Compound	Symmetry	Case	Theory	Remark	Result
tetragonal Al2Tm3	No. 136	(101) face, top layer Al, then Tm	DFT (r2SCAN)	-	Δz of surface Al (positive away from the slab center) -0.20 Å
monoclinic IrP2	No. 14	(100) face, top layer P, then Ir, from the bulk band edges	hybrid DFT (HSE06)	-	electron affinity (EA) 4.43 eV
monoclinic CaTe3O8	No. 15	O vacancy (V_O), Wyckoff position 8f (0.1, 0.24, 0.12), at the chemical potential limit most favorable to the defect	r2SCAN with HSE06 band edges	further charges may be stable; From another starting structure this defect rearranged the whole cell, so a lower form exists, its energies are upper limits, and its levels may be wrong	ΔE_f(q = +2) with the Fermi energy at the VBM -1.80 eV; ΔE_f(q = +1) with the Fermi energy at the VBM -0.39 eV; ΔE_f(q = 0) with the Fermi energy at the VBM 0.76 eV
Ca4Ti4O11	P1	(100) surface, ending in 2 O over O	DFT (r2SCAN)	-	vacuum work function 3.14 eV